Computed values

With PBEsol+U, we obtain for PbFe2ZrO6 (R3) (remark: not the ground state) a maximum spin magnetic moment on a single atom of 4.254 μ_B.

Calculations on NaAlSi2O6 jadeite with PBEsol+D3(BJ) yield a theoretical widest gap in the density of states around EF of 5.227 eV and a theoretical ε(lowest unoccupied) − ε(highest occupied) of 5.227 eV.

With PBE, we obtain for monoclinic niobium tantalum vanadium oxide (NbTaV2O8) (Pm, monoclinic) a ρ of 6.156 g/cm³, an average nearest-neighbour interatomic distance of 1.930 angstrom, a lattice parameter a of 4.726 angstrom, a unit-cell edge length b of 3.035 angstrom, a cell length c of 9.473 angstrom and a conventional-cell β of 90.47 deg.

With HSE06@PBE, we obtain for the (0001) hexagonal sodium phosphide surface (P6_3/mmc, hexagonal) (17.5 Å film) (remark: doubtful: the k-mesh, or the interpolation on it, may be too coarse) a theoretical Eg^dir of 1.100 eV.

Calculations on the (11-20) rhombohedral Co-Cu compound CoCu surface (R-3m, rhombohedral) (4.9 Å film) with PBEsol yield a surface formation energy of 2.3 J/m^2.

Calculations on tetragonal Si2GeC (P-4m2, tetragonal) with PBEsol yield a density of states within about 0.4 eV of the Fermi energy of 0.198 states/eV per atom.

With PBEsol, we obtain for a film, in (11-20) orientation, of cadmium zinc oxide (CdZnO2) (about 8 Å thick (on the ordered crystal's own axes), with Mg for the outermost Cd) an ionization potential (IP) of 5.6 eV.

With PBE+D3(BJ), we obtain for a two-dimensional crystal of tetragonal iron telluride (2 layers) a net magnetization of 1.0 μB/atom.

Calculations on hexagonal magnesium cadmium zinc telluride (MgCdZnTe3) (P6_3mc, hexagonal) with HSE06@PBE yield a theoretical Eg^dir of 1.799 eV.

With PBE, we obtain for monoclinic InP3O9 (indium metaphosphate) (Cc, monoclinic) an enthalpy of formation of -2.1 eV per atom.

With PBE, we obtain for the (001) rock-salt hafnium carbide surface (Fm-3m, cubic) (20.7 Å film) a density of states within about 0.2 eV of the Fermi energy of 0.113 states/eV per atom.

Calculations on triclinic Na7LiB4O10 (P1, triclinic) with LDA yield a conduction-band effective mass of 0.54 m0.

Calculations on neutral V_Si in orthorhombic TiSiO4 (titanium orthosilicate) (Cmmm, orthorhombic) (24-atom cell) with PBEsol yield an average outward displacement of the defect's nearest neighbors of 0.229 angstrom and a largest displacement magnitude among host-lattice atoms of 0.460 angstrom.

With EAM (force field), we obtain for CoNiCu (P3m1) a stiffness matrix element C44 of 60.00 GPa.

With LDA, we obtain for a film, in (100) orientation, of ZrAl3 (zirconium trialuminide) (about 8 Å thick) a vacuum work function of 4.4 eV.

Calculations on BaSrCa4F12 (C2/m) with PET-MAD-S 1.6+D3(BJ) (machine-learned potential) yield a V/N of 15 Å³/atom.